Computed values

WC-type niobium nitride(11-20) slab (P-6m2, no. 187), 7.4 Å thin film
functional: PBE
average nearest-neighbor distance ⟨d_NN⟩: 2.144 Å
separation of the film's two opposite outermost atomic planes: 5.721 Å
closest atom–atom distance: 2.052 Å